When GaAl4Sb2As3 in I-4m2 is calculated with PBEsol+D3(BJ), the directionally averaged hole effective mass (harmonic mean) is 0.190 mₑ.

We ran DFT (PBEsol) on tetragonal PdPtSi in P4/nmm, #129 and found that its E_f is -0.72 eV per atom.

When cubic MgZrIrAl in F-43m, #216 is calculated with MACE-MPA-0 (machine-learned potential), the longitudinal acoustic velocity (polycrystalline average) is 5.435 km/s, the transverse wave speed cT in a polycrystalline solid is 2.788 km/s and the Debye characteristic temperature from elastic data is 362.2 K.

When monoclinic ScHfFeGe2 in C2/m, #12 is calculated with r²SCAN+rVV10, the E_f is -0.59 eV per atom.

We ran HSEsol on tetragonal Ba2SrTlO in P4/mmm, #123 and found that its lowest optical phonon frequency at Γ (imaginary shown as negative) is 49.89 cm^-1.

We ran WC on MnRhNiIn in Pmmm and found that its magnetic moment per atom is 1.14 μ_B/atom.

We ran HSE12s on orthorhombic Pd2CuAuZn in Cmcm, #63 (on the lattice of Pd2AgAuZn) and found that its computed band gap is 0.00 eV.

We ran SevenNet-0 (machine-learned potential) on Mg2Hf2SnO8 in C2/m and found that its bulk modulus B is 112 GPa.

When orthorhombic Co3Ni3Al5Ge in Cmm2, #35 (on the lattice of Co3Ru3Al5Ge) is calculated with PBEsol+DMFT, the largest local d moment surviving at long times in the paramagnet is 0.375 Bohr magnetons, the largest unscreened (instantaneous) d-shell local moment is 1.379 Bohr magnetons and the ratio of the quasiparticle effective mass to the band mass is 1.589.

When tetragonal Na5CuO2Te in P4/mmm, #123 is calculated with DFT (PBEsol), the computed minimum direct band gap is 1.661 eV.

When tetragonal ZnSn3O4 in I4mm, #107 is calculated with DFT (LDA), the computed band gap is 1.21 eV.

When hexagonal CS2 in P63/mmc, #194 is calculated with mTASK, the electronic DOS in a window of about ±0.2 eV centered on the Fermi energy is 0.453 states/eV per atom.

When monoclinic Sr2MoAgO6 in C2/m, #12 is calculated with DFT (r2SCAN), the ρ_calc is 5.846 g/cm³, the lattice parameter b is 5.771 Å, the lattice parameter c is 5.940 Å, the angle β between the conventional lattice vectors a and c is 126.1 degrees and the average nearest-neighbor distance at the 12-coordinate Sr site is 2.904 Å.

We ran DFT (LDA) on MoCo7 in P-6m2 and found that its volume is 10.4 Å³ per atom.

When orthorhombic Y2S3 in Fddd, #70 (-2% biaxial strain in the (001) plane) is calculated with DFT (r2SCAN), the electron band mass is 0.45 mₑ.

We ran DFT (PBEsol) on trigonal Hf2TiMo3C2 in P3m1, #156 and found that its computed band gap is 0.00 eV.